Simulation summary

According to HSE06 hybrid DFT, interstitial H near the interface of pseudomorphic Ge on Si(001) (7.3 Å from interface 1 into the Ge, q = +1: bonded to 2 Ge, q = -1: bonded to 1 Ge) (remark: one site in one model; one charge is only metastable; a charge may be bound only by the small cell; this method missed its lab check; includes rebonding) has a ΔQ = (Σ mi ΔR_i²)^½ between charge states 0 and -1 of 9.1 amu^½ Å. According to DD-r2SCAN, a nearest-neighbor In_Ge–In_Ge pair in diamond-cubic germanium (spin magnetic moments of 1 and 0 μB in charge states -1 and -2, respectively) (remark: the pair isn't bound at some charges) has a ΔQ in the one-dimensional configuration coordinate diagram (-1/-2) of 2.19 amu^½ Å and a largest single-atom relaxation between charge states -1 and -2 of 0.07 angstrom.